Relaxed structures from a DFT study of Au on Si's site in SiGe (F-43m); an ordered alloy

They can include metastable forms, forms that only their symmetry keeps from distorting, and reference structures, such as a clean host or a free molecule. Many lattices were held, and may come from another functional. Learned potentials proposed many of the starting structures, and made any amorphous part.

A supercell with the defect (1 Au, 108 Ge and 107 Si atoms, net moment 1 μB), relaxed in HSE06:
216
Lattice="-0.0001 0 -16.6403 16.6402 0 0.0001 0 -16.6402 0" pbc="T T T"
Ge 11.095 -11.085 -16.639
Ge 8.329 -8.34 -16.635
Ge 5.575 -5.567 -16.629
Ge 8.321 -2.778 -16.636
Ge 13.85 -2.765 -16.635
Ge 5.542 -0.025 -16.629
Ge 16.547 -0.011 -16.628
Ge 2.882 -2.777 -16.523
Si 1.384 -15.305 -15.278
Si 6.93 -15.258 -15.258
Si 12.477 -15.254 -15.255
Si 4.15 -12.501 -15.264
Si 9.707 -12.477 -15.256
Si 15.257 -12.49 -15.263
Si 1.388 -9.705 -15.259
Si 6.93 -9.72 -15.254
Si 12.493 -9.701 -15.26
Si 9.713 -6.947 -15.252
Si 15.271 -6.907 -15.266
Si 12.475 -4.163 -15.252
Si 9.706 -1.387 -15.253
Si 4.168 -6.936 -15.246
Si 1.434 -4.163 -15.223
Si 6.949 -4.171 -15.239
Si 4.239 -1.419 -15.172
Si 15.226 -1.4 -15.221
Ge -0.001 -13.891 -13.883
Ge 5.543 -13.874 -13.871
Ge 11.092 -13.864 -13.869
Ge 2.771 -11.104 -13.881
Ge 8.32 -11.096 -13.866
Ge 13.874 -11.095 -13.875
Ge 0.007 -8.306 -13.878
Ge 5.549 -8.332 -13.866
Ge 11.105 -8.326 -13.866
Ge 8.336 -5.561 -13.861
Ge 13.874 -5.543 -13.87
Ge 0.018 -2.781 -13.866
Ge 11.091 -2.775 -13.865
Ge 2.785 -0.023 -13.868
Ge 8.319 -0.002 -13.866
Ge 13.845 -16.635 -13.844
Ge 2.785 -5.567 -13.837
Ge 5.607 -2.789 -13.806
Si 4.157 -15.257 -12.482
Si 9.704 -15.251 -12.485
Si 15.253 -15.255 -12.479
Si 1.387 -12.49 -12.493
Si 6.932 -12.484 -12.483
Si 12.482 -12.476 -12.487
Si 4.16 -9.72 -12.485
Si 9.709 -9.708 -12.481
Si 15.258 -9.699 -12.494
Si 1.394 -6.951 -12.463
Si 6.936 -6.941 -12.479
Si 12.487 -6.934 -12.482
Si 4.176 -4.171 -12.464
Si 9.713 -4.166 -12.476
Si 15.26 -4.16 -12.48
Si 1.39 -1.39 -12.476
Si 12.467 -1.392 -12.468
Si 6.969 -1.39 -12.445
Ge 11.083 -16.635 -11.093
Ge 2.775 -13.865 -11.096
Ge 8.318 -13.867 -11.096
Ge 13.866 -13.857 -11.099
Ge 0 -11.09 -11.113
Ge 5.548 -11.096 -11.095
Ge 11.095 -11.093 -11.095
Ge 2.779 -8.341 -11.086
Ge 8.322 -8.322 -11.092
Ge 13.871 -8.321 -11.097
Ge 0.004 -5.552 -11.093
Ge 5.555 -5.562 -11.079
Ge 11.102 -5.55 -11.093
Ge 2.779 -2.779 -11.093
Ge 8.342 -2.782 -11.073
Ge 13.869 -2.775 -11.095
Ge 0.002 0 -11.094
Ge 5.549 -0.002 -11.095
Si 6.93 -15.252 -9.709
Si 1.386 -15.249 -9.711
Si 12.475 -15.246 -9.718
Si 4.159 -12.477 -9.707
Si 9.705 -12.479 -9.709
Si 15.251 -12.465 -9.718
Si 1.384 -9.71 -9.704
Si 6.933 -9.708 -9.706
Si 12.481 -9.704 -9.709
Si 4.163 -6.948 -9.702
Si 9.709 -6.933 -9.705
Si 15.255 -6.935 -9.706
Si 1.389 -4.163 -9.709
Si 6.941 -4.167 -9.702
Si 12.483 -4.161 -9.706
Si 4.162 -1.388 -9.709
Si 9.71 -1.386 -9.704
Si 15.252 -1.385 -9.711
Ge 2.774 -16.638 -8.33
Ge 8.322 -16.636 -8.329
Ge 13.857 -16.634 -8.337
Ge 5.545 -13.864 -8.323
Ge 11.091 -13.863 -8.322
Ge 16.637 -13.851 -8.337
Ge 2.776 -11.084 -8.319
Ge 8.319 -11.093 -8.32
Ge 13.867 -11.083 -8.32
Ge 0 -8.315 -8.313
Ge 5.548 -8.326 -8.309
Ge 11.095 -8.318 -8.319
Ge 2.775 -5.553 -8.324
Ge 8.322 -5.55 -8.311
Ge 13.87 -5.549 -8.321
Ge -0.001 -2.773 -8.329
Ge 5.55 -2.776 -8.325
Ge 11.082 -2.776 -8.332
Si 15.241 -15.235 -6.96
Si 12.452 -1.375 -6.961
Si 4.159 -15.254 -6.938
Si 9.696 -15.246 -6.938
Si 1.379 -12.467 -6.946
Si 6.928 -12.477 -6.932
Si 12.477 -12.471 -6.937
Si 4.155 -9.702 -6.921
Si 9.705 -9.704 -6.933
Si 15.254 -9.7 -6.928
Si 1.389 -6.922 -6.924
Si 6.933 -6.935 -6.928
Si 12.482 -6.931 -6.932
Si 4.164 -4.166 -6.944
Si 9.708 -4.16 -6.93
Si 15.253 -4.153 -6.937
Si 1.384 -1.382 -6.946
Si 6.945 -1.393 -6.947
Ge 5.568 -16.635 -5.57
Ge 11.077 -16.633 -5.556
Ge 16.623 -16.624 -5.585
Ge 2.77 -13.853 -5.57
Ge 13.861 -13.858 -5.553
Ge 2.78 -2.77 -5.57
Ge 13.821 -2.771 -5.595
Ge 8.315 -13.858 -5.547
Ge -0.001 -11.09 -5.544
Ge 5.54 -11.096 -5.539
Ge 11.093 -11.084 -5.547
Ge 2.773 -8.305 -5.531
Ge 8.318 -8.322 -5.543
Ge 13.873 -8.304 -5.54
Ge 0.005 -5.52 -5.534
Ge 5.545 -5.544 -5.542
Ge 11.094 -5.549 -5.544
Ge 8.319 -2.775 -5.544
Si 6.933 -15.256 -4.16
Si 1.37 -15.248 -4.194
Si 12.457 -15.236 -4.171
Si 4.15 -12.49 -4.157
Si 9.696 -12.467 -4.162
Si 15.253 -12.481 -4.161
Si 1.386 -9.703 -4.156
Si 6.92 -9.7 -4.156
Si 12.485 -9.701 -4.16
Si 9.708 -6.935 -4.158
Si 15.264 -6.915 -4.152
Si 6.932 -4.16 -4.153
Si 12.48 -4.153 -4.161
Si 4.19 -1.403 -4.191
Si 9.704 -1.385 -4.162
Si 15.172 -1.347 -4.245
Si 4.149 -6.908 -4.143
Si 1.389 -4.107 -4.142
Ge 16.555 -2.664 -2.88
Ge 2.772 -0.014 -2.878
Ge 13.834 -16.626 -2.789
Ge 5.524 -13.894 -2.773
Ge 11.078 -13.852 -2.776
Ge 16.635 -13.879 -2.778
Ge 2.77 -11.095 -2.771
Ge 8.3 -11.091 -2.773
Ge 13.87 -11.09 -2.775
Ge 0.008 -8.306 -2.766
Ge 5.537 -8.306 -2.766
Ge 11.104 -8.313 -2.773
Ge 8.321 -5.551 -2.77
Ge 13.887 -5.517 -2.769
Ge 5.544 -2.781 -2.755
Ge 11.088 -2.771 -2.774
Ge 8.319 -0.001 -2.771
Ge 2.773 -5.502 -2.747
Si 4.125 -15.313 -1.389
Si 15.227 -15.253 -1.399
Si 9.704 -15.25 -1.388
Si 1.382 -12.491 -1.391
Si 6.918 -12.493 -1.386
Si 12.47 -12.468 -1.393
Si 4.156 -9.705 -1.386
Si 9.71 -9.71 -1.39
Si 15.258 -9.703 -1.388
Si 1.392 -6.915 -1.383
Si 6.951 -6.95 -1.38
Si 12.494 -6.919 -1.385
Si 9.706 -4.162 -1.386
Si 15.286 -4.096 -1.388
Si 6.937 -1.39 -1.384
Si 12.471 -1.381 -1.39
Si 4.184 -4.16 -1.339
Au 1.437 -1.469 -1.338
Ge 11.087 -16.638 0
Ge 2.759 -13.897 -0.012
Ge 8.317 -13.867 0.001
Ge 13.847 -13.856 -0.003
Ge 0.002 -11.095 -0.004
Ge 5.534 -11.105 -0.002
Ge 2.775 -8.31 0.001
Ge 13.883 -8.305 -0.002
Ge 0.029 -5.501 -0.001
Ge 11.092 -5.549 0.001

A supercell with the defect (1 Au, 108 Ge and 107 Si atoms, net moment 3 μB), relaxed in HSE06:
216
Lattice="-0.0001 0 -16.6403 16.6402 0 0.0001 0 -16.6402 0" pbc="T T T"
Ge 16.587 -16.587 -16.581
Ge 11.089 -11.089 -16.638
Ge 8.322 -8.322 -16.638
Ge 2.824 -2.824 -16.589
Si 6.934 -15.254 -15.254
Si 12.479 -15.253 -15.253
Si 4.16 -12.48 -15.254
Si 9.707 -12.479 -15.253
Si 15.253 -12.479 -15.253
Si 1.387 -9.707 -15.253
Si 6.933 -9.706 -15.253
Si 12.479 -9.707 -15.253
Si 4.159 -6.933 -15.254
Si 9.705 -6.933 -15.253
Si 15.254 -6.934 -15.254
Si 6.933 -4.159 -15.254
Si 12.48 -4.16 -15.254
Si 9.707 -1.387 -15.253
Si 1.387 -15.238 -15.238
Si 1.385 -4.171 -15.243
Si 4.171 -1.385 -15.242
Si 15.238 -1.386 -15.238
Ge 13.851 -16.637 -13.85
Ge 5.546 -13.868 -13.868
Ge 11.092 -13.865 -13.865
Ge 2.775 -11.092 -13.866
Ge 8.319 -11.093 -13.866
Ge 13.865 -11.092 -13.865
Ge 0 -8.321 -13.866
Ge 5.547 -8.319 -13.867
Ge 11.093 -8.319 -13.866
Ge 2.773 -5.56 -13.854
Ge 8.319 -5.547 -13.867
Ge 13.868 -5.546 -13.868
Ge 0.001 -2.771 -13.866
Ge 5.56 -2.773 -13.854
Ge 11.092 -2.775 -13.867
Ge 2.771 0 -13.866
Ge 8.321 0 -13.866
Ge 16.637 -13.851 -13.85
Si 4.16 -15.254 -12.48
Si 9.706 -15.253 -12.48
Si 15.253 -15.253 -12.478
Si 1.39 -12.47 -12.47
Si 6.933 -12.48 -12.481
Si 12.48 -12.48 -12.48
Si 4.161 -9.706 -12.48
Si 9.707 -9.707 -12.48
Si 15.253 -9.707 -12.48
Si 1.385 -6.941 -12.473
Si 6.932 -6.933 -12.481
Si 12.48 -6.933 -12.481
Si 4.159 -4.159 -12.481
Si 9.706 -4.161 -12.48
Si 15.254 -4.16 -12.48
Si 1.386 -1.386 -12.478
Si 6.941 -1.385 -12.473
Si 12.47 -1.39 -12.47
Ge 11.089 -16.638 -11.089
Ge 2.774 -13.866 -11.092
Ge 8.32 -13.866 -11.094
Ge 13.865 -13.866 -11.091
Ge 5.547 -11.093 -11.094
Ge 11.093 -11.093 -11.093
Ge 16.638 -11.089 -11.088
Ge 2.775 -8.322 -11.091
Ge 8.319 -8.32 -11.094
Ge 13.865 -8.32 -11.094
Ge 0 -5.548 -11.093
Ge 5.546 -5.547 -11.094
Ge 11.093 -5.547 -11.095
Ge 2.773 -2.773 -11.092
Ge 8.322 -2.775 -11.091
Ge 13.866 -2.775 -11.092
Ge 0 0 -11.091
Ge 5.548 0 -11.093
Si 1.387 -15.253 -9.706
Si 6.934 -15.253 -9.707
Si 12.48 -15.253 -9.705
Si 4.161 -12.479 -9.707
Si 9.707 -12.48 -9.706
Si 15.253 -12.481 -9.705
Si 1.387 -9.706 -9.708
Si 6.933 -9.706 -9.707
Si 12.48 -9.707 -9.706
Si 4.161 -6.933 -9.708
Si 9.706 -6.933 -9.707
Si 15.253 -6.934 -9.707
Si 1.386 -4.161 -9.707
Si 6.933 -4.161 -9.708
Si 12.479 -4.161 -9.707
Si 4.161 -1.387 -9.707
Si 9.706 -1.388 -9.708
Si 15.253 -1.387 -9.706
Ge 8.325 -16.638 -8.324
Ge 0 -13.867 -8.319
Ge 5.548 -13.865 -8.321
Ge 11.095 -13.866 -8.319
Ge 2.775 -11.089 -8.324
Ge 8.321 -11.093 -8.32
Ge 13.866 -11.095 -8.319
Ge 5.547 -8.319 -8.321
Ge 11.093 -8.32 -8.321
Ge 16.638 -8.326 -8.324
Ge 2.774 -5.548 -8.322
Ge 8.319 -5.547 -8.321
Ge 13.865 -5.548 -8.322
Ge 0 -2.774 -8.321
Ge 5.547 -2.775 -8.322
Ge 11.089 -2.775 -8.324
Ge 2.774 0 -8.321
Ge 13.867 0 -8.319
Si 4.16 -15.253 -6.934
Si 9.708 -15.253 -6.933
Si 15.256 -15.256 -6.931
Si 1.385 -12.471 -6.943
Si 6.934 -12.48 -6.933
Si 12.481 -12.481 -6.932
Si 4.161 -9.707 -6.934
Si 9.707 -9.707 -6.933
Si 15.253 -9.709 -6.933
Si 1.389 -6.944 -6.944
Si 6.933 -6.933 -6.934
Si 12.48 -6.934 -6.933
Si 4.159 -4.16 -6.933
Si 9.707 -4.161 -6.934
Si 15.253 -4.161 -6.934
Si 1.387 -1.387 -6.934
Si 6.943 -1.39 -6.943
Si 12.471 -1.385 -6.942
Ge 5.564 -16.638 -5.563
Ge 2.775 -13.851 -5.562
Ge 16.637 -5.564 -5.563
Ge 13.851 -2.775 -5.562
Ge 8.322 -13.866 -5.548
Ge 13.869 -13.869 -5.545
Ge 0 -11.095 -5.546
Ge 5.548 -11.092 -5.548
Ge 11.095 -11.095 -5.548
Ge 2.774 -8.322 -5.547
Ge 8.319 -8.319 -5.548
Ge 13.865 -8.323 -5.548
Ge 5.545 -5.546 -5.545
Ge 11.092 -5.548 -5.548
Ge 2.771 -2.772 -5.547
Ge 8.322 -2.775 -5.547
Ge 0.003 -0.003 -5.543
Ge 11.095 0 -5.546
Si 6.936 -15.253 -4.16
Si 12.483 -15.256 -4.158
Si 1.391 -15.242 -4.171
Si 4.16 -12.479 -4.161
Si 9.708 -12.48 -4.16
Si 15.256 -12.483 -4.158
Si 1.387 -9.708 -4.161
Si 6.934 -9.706 -4.161
Si 12.48 -9.708 -4.16
Si 4.16 -6.934 -4.16
Si 9.706 -6.934 -4.161
Si 15.253 -6.936 -4.16
Si 1.386 -4.176 -4.175
Si 6.934 -4.16 -4.16
Si 12.479 -4.161 -4.161
Si 4.176 -1.386 -4.175
Si 9.708 -1.387 -4.16
Si 15.242 -1.391 -4.172
Ge 2.833 -16.586 -2.826
Ge 0.003 -13.87 -2.77
Ge 5.564 -13.851 -2.776
Ge 11.095 -13.867 -2.773
Ge 2.774 -11.093 -2.773
Ge 8.325 -11.089 -2.776
Ge 13.867 -11.095 -2.773
Ge 0 -8.323 -2.773
Ge 5.548 -8.321 -2.773
Ge 11.089 -8.325 -2.776
Ge 13.851 -5.564 -2.776
Ge 2.771 -5.548 -2.773
Ge 8.321 -5.548 -2.773
Ge 5.548 -2.771 -2.773
Ge 11.093 -2.774 -2.773
Ge 16.587 -2.834 -2.826
Ge 8.323 0 -2.773
Ge 13.87 -0.003 -2.77
Si 9.708 -15.253 -1.386
Si 4.176 -15.238 -1.387
Si 15.242 -15.242 -1.383
Si 1.387 -12.479 -1.387
Si 6.944 -12.47 -1.384
Si 12.471 -12.471 -1.389
Si 4.161 -9.707 -1.387
Si 9.706 -9.706 -1.386
Si 15.253 -9.708 -1.386
Si 1.386 -6.935 -1.387
Si 6.941 -6.941 -1.389
Si 12.47 -6.944 -1.384
Si 4.171 -4.171 -1.389
Si 9.707 -4.161 -1.387
Si 15.238 -4.176 -1.387
Au 1.381 -1.382 -1.392
Si 6.935 -1.386 -1.387
Si 12.479 -1.387 -1.387
Ge 2.772 -13.867 -0.001
Ge 8.322 -13.866 0.001
Ge 13.852 -13.851 0.001
Ge 0 -11.093 0.001
Ge 5.548 -11.091 0.001
Ge 2.774 -8.321 0
Ge 13.866 -8.322 0.001
Ge 5.56 -5.559 0
Ge 0.001 -5.548 -0.002
Ge 11.092 -5.548 0.001
Ge 8.321 -2.773 0
Ge 13.867 -2.772 -0.002
Ge 5.548 0 -0.002
Ge 11.093 0 0.001
